SnSiO4 in Cc | DFT-r2SCAN | Sn–neighbour distance averaged over the 4 closest atoms 1.933 Å